Simulation summary

tetragonal LaVO4 (I41/amd)
functional: DFT-r2SCAN
density ρ: 4.62 g/cm3
cohesive energy E_c: 6.61 eV/atom

CaPb(BO3)2 (R-3)
functional: DFT-r2SCAN
heat of formation: -2.35 eV/atom

Tb2NiIr (P21/m)
functional: DFT-r2SCAN
density ρ: 11.39 g/cm3
E_hull (compound itself excluded from the hull): 14 meV/atom
density of states at the Fermi energy: 0.50 per eV per atom

Ba3PdZn2 (C2/m)
functional: DFT-r2SCAN
heat of formation: -0.34 eV/atom